Calculated properties

Q: What does HSE06+SOC give for electrons as charge carriers in K2S (space group Fm-3m)?
A: The thermoelectric power at 900 K and a carrier density of 1e+18 cm⁻³ is -510 uV/K, the thermoelectric power at 900 K and a carrier density of 1e+19 cm⁻³ is -314 uV/K and the thermoelectric power at 900 K and a carrier density of 1e+20 cm⁻³ is -137 uV/K.

Task: estimate the r2SCAN+U+rVV10 result for RbVBr3 (space group P6_3cm) (remark: without LO-TO splitting).
Answer: highest Γ-point phonon frequency 257 cm-1

Q: What does r2SCAN+U+rVV10 give for CdCl2-type NiI2 (space group R-3m)?
A: The square root of the c-axis mean-square displacement (MSD) of Ni at 298 K is 0.144 Å, the Ni RMS displacement ⊥ c at 298 K is 0.106 Å, the square root of the c-axis mean-square displacement (MSD) of I at 298 K is 0.136 Å and the I RMS displacement ⊥ c at 298 K is 0.111 Å.

Q: What does r2SCAN+SOC give for electrons as charge carriers in Ba3Hf2Se7 (space group I4/mmm) (remark: The undoped crystal's own electrons and holes change the coefficient by 10 μV/K or more up to 10¹⁸ per cm³ at 600 K and up to 10¹⁹ at 900 K, and the second set's often at heavier doping and lower temperature too. Those values hang on the gap, and on giving electrons and holes the same relaxation time. r2SCAN usually makes a gap too narrow. HSE06 gives these bands a gap of 0.94 eV)?
A: The thermoelectric power at 900 K and a carrier density of 1e+18 cm⁻³ is -331 uV/K, the thermoelectric power at 900 K and a carrier density of 1e+19 cm⁻³ is -326 uV/K and the thermoelectric power at 900 K and a carrier density of 1e+20 cm⁻³ is -154 uV/K.

Q: What does r²SCAN give for La3Re2O10 (space group C2/m)?
A: The maximum phonon frequency is 794 cm-1, the DOS-weighted average phonon frequency ωav is 337 cm-1, the Debye temperature θD from the average phonon frequency is 646 K, the maximum phonon gap is 0 cm-1, the zero-point energy (ZPE) is 62.6 meV per atom and the cV(298 K) is 0.308 J/g·K.

Task: estimate the r²SCAN result for Mn2P2S7 (space group C2).
Answer: average Mn vibrational frequency ωav 151 cm-1, average P vibrational frequency ωav 397 cm-1 and average S vibrational frequency ωav 245 cm-1

Q: What does r²SCAN give for half-Heusler NbFeSb?
A: The pressure derivative of the highest mode frequency is 2.8 cm-1/GPa, the mode gamma of the highest-energy phonon is 1.87, the minimum mode Grüneisen parameter for frequencies at or above 50 cm-1 is 1.87 and the elastic bulk modulus is 179 GPa.

Q: What does r2SCAN+U give for Cs2UBr6 (space group Fm-3m)?
A: The cV(298 K) is 0.224 J/g·K.